transition-state theory on rev-vdW-DF2//r2SCAN+rVV10 gives the reaction AlMe2(OiPr) → C5H12AlO* + H* (by C-H scission; AlMe2(OiPr) = isopropoxodimethylaluminium) at a full inhibitor layer of butanethiol (bound by BuSH → C4H9S* + ½ H2; 6.1 per nm²) on Cu(111) (clean surface) (lateral cell area 1.48 nm², under 10 Pa of gas) (remark: not checked against measurements; a surface atom is drawn up, over an unknown barrier; from a constrained structure, not a true saddle; with estimated vibrations) an Arrhenius activation energy of the reaction from the adsorbed state at 250 °C of 2.96 eV, a log10 k_fwd (k_fwd in s⁻¹, adsorbed reactant) at 250 °C of -16.4 and a log10 of the reactive uptake coefficient at 250 °C of -31.8.